Calculated properties

r2SCAN predicts that a (010) slab of orthorhombic calcium germanide (CaGe) in Cmcm, No. 63 has a work function φ of 1.99 eV.
r2SCAN gives primitive tetragonal YRh₄B₄ a ρ of 8.64 g/cc, an energy relative to the most stable decomposition products of 19 meV/atom, a cohesive energy (E_coh) of 6.27 eV/atom and a DOS(EF) of 0.47 per eV per atom.
r2SCAN predicts that trigonal iron cobalt germanide (Fe₂Co₃Ge) in P3̄m1, No. 164 has a max. atomic moment of 3.16 μ_B, a magnetization of 1.83 T, a magnitude of the spin polarisation P at the Fermi energy of 39 % and a min(E_non-FM) − EFM of 106 meV per magnetic atom.
r²SCAN+rVV10 predicts that tetragonal sodium indium telluride (NaInTe₂) in I4/mcm, No. 140 has a ρ of 5.29 g/cc, an energy relative to the most stable decomposition products of -20 meV/atom and a cohesive energy (E_coh) of 2.93 eV/atom.
r2SCAN predicts that tetragonal Sc-Ni-Au compound Sc₄NiAu₃ in P4/mmm, No. 123 has a calculated E_gap of 0.00 eV.
r2SCAN predicts that cubic hafnium molybdenum nitride (Hf₃MoN₄) in Pm3̄m, No. 221 has a ρ of 12.59 g/cc, an energy relative to the most stable decomposition products of 156 meV/atom, a cohesive energy (E_coh) of 6.97 eV/atom and a DOS(EF) of 0.29 per eV per atom.
r2SCAN predicts that hexagonal Co-Pd compound Co₃Pd in P6₃/mmc, No. 194 has a modulus of rigidity (G) of 79 GPa and a Young's modulus (Y) of 210 GPa.
r2SCAN gives Gd3Ni7B2 in P63/mmc a ρ of 9.44 g/cc, an energy relative to the most stable decomposition products of -14 meV/atom, a cohesive energy (E_coh) of 5.19 eV/atom and a DOS(EF) of 0.42 per eV per atom.
r2SCAN predicts that MgPdAu4 in C2/m has a ρ of 15.06 g/cc, an energy relative to the most stable decomposition products of 28 meV/atom, a cohesive energy (E_coh) of 3.58 eV/atom and a DOS(EF) of 0.28 per eV per atom.
r²SCAN+U gives a (110) slab of tetragonal iron zirconium niobium oxide (FeZrNbO₆) in P4₂nm, No. 102 a surface energy per unit area of 0.84 J/m2.
r²SCAN+rVV10 predicts that hexagonal cesium tantalum telluride (CsTaTe₃) in P6₃/mmc, No. 194 has a modulus of rigidity (G) of 12 GPa and a Young's modulus (Y) of 30 GPa.
r²SCAN+rVV10 predicts that orthorhombic Tl₄SI₂ in Pbam, No. 55 has a modulus of rigidity (G) of 5 GPa and a Young's modulus (Y) of 12 GPa.
r2SCAN gives a (102) slab of tetragonal zinc beryllium oxide (ZnBe₃O₄) in I4̄2m, No. 121 a VBM depth below vacuum of 6.72 eV.
r2SCAN gives triclinic SrSi₇P₁₀ in P1, No. 1 a ρ of 2.69 g/cc, an energy relative to the most stable decomposition products of -5 meV/atom and a cohesive energy (E_coh) of 4.14 eV/atom.
r2SCAN predicts that rhombohedral thallium chromium sulfide (TlCrS₂) in R3m, No. 160 has a ρ of 6.42 g/cc, an energy relative to the most stable decomposition products of 10 meV/atom and a cohesive energy (E_coh) of 3.71 eV/atom.
G0W0@HSE06 predicts that tetragonal ordered Mg₀.₂₅Hg₀.₂₅Zn₀.₅Se in I4̄2m, No. 121 has a minimum direct G0W0 band gap (HSE06 starting point) of 2.44 eV and an Eg^dir − Eg (HSE06+G0W0) of 0.00 eV.